Compound; System; Theory; Remark; Result
surface reaction SiCl2F2_ads → SiClF2_ads + Cl_ads on NiSi(010) terminated by both Ni and Si atoms (axis convention b < a < c); -; r2SCAN+rVV10//rev-vdW-DF2; not checked against measurements; surface reaction energy ΔE, each adsorbate in its own cell -1.25 eV
shorted FeCAP made of (001)-oriented Pca21 Hf0.5Zr0.5O2 and Mo(110) electrodes; 8 cation planes thick, ordered alloy, bcc Mo strained to fit the film, abrupt single-domain model, polarization counted from cubic fluorite, with W in place of the metal of the electrode's first plane at its top interface; RPBE on r2SCAN+rVV10 geometries; not checked against measurements; "average electron barrier of the two contacts, poled up minus poled down 0.21 eV; areal energy difference ΔE/A (polarised up minus polarised down) -0.23 J/m^2"